Computed values

[LAK on r2SCAN geometries] am-InGaZnO4, O atom (bonded to 2 In and 1 Ga; 2.80 Å from the defect) at interstitial H (charge -1; as H on metal; nearest metals Ga at 1.8 Å, In at 2.0 Å, Ga at 2.9 Å, In at 2.9 Å and In at 3.0 Å) (remark: such values missed their lab check; a learned potential made the glass; usually not the lowest form at this charge): oxygen-17 quadrupolar coupling C_Q = 4.76 MHz
[HSE06 on r2SCAN geometries] Ga-Zn-O in the amorphous phase (Ga:Zn at. ratio 2:1), O atom (bonded to 2 Ga and 1 Zn; 4.00 Å from the defect) at interstitial H (charge -1; as a hydroxyl; nearest metals Zn at 2.4 Å, Zn at 2.5 Å, Zn at 2.6 Å, Zn at 2.8 Å and Ga at 2.8 Å) (remark: such values missed their lab check; a learned potential made the glass; metals trap two of the electrons, and in HSE06 such forms are almost never as stable as charge +1; includes a lasting rearrangement of the glass): oxygen-17 quadrupolar coupling C_Q = 5.52 MHz
[LAK on r2SCAN geometries] amorphous In-Ga-Zn oxide (In:Ga:Zn = 2:1:1), O atom (bonded to 3 In and 1 Ga; 2.66 Å from the defect) at interstitial H (charge -1; as a hydroxyl; nearest metals Ga at 2.4 Å, In at 2.7 Å, In at 2.9 Å, Zn at 2.9 Å and In at 3.1 Å) (remark: such values missed their lab check; a learned potential made the glass; the structure isn't a minimum in HSE06; it may ionize in a larger cell; metals trap two of the electrons, and in HSE06 such forms are almost never as stable as charge +1; includes a lasting rearrangement of the glass): oxygen-17 quadrupolar coupling C_Q = -2.59 MHz
[DFT (r2SCAN)] In-Zn-O in the amorphous phase (In:Zn at. ratio 1:3), O atom (bonded to 1 In and 3 Zn; 3.03 Å from the defect) at an O vacancy (charge 0; the missing O was bonded to 2 In and 2 Zn; nearest metals Zn at 1.6 Å, Zn at 1.8 Å, In at 1.9 Å, In at 2.8 Å and Zn at 2.9 Å) (remark: such values missed their lab check; a learned potential made the glass): oxygen-17 quadrupolar coupling C_Q = -2.71 MHz, electric-field-gradient (EFG) asymmetry η = 0.69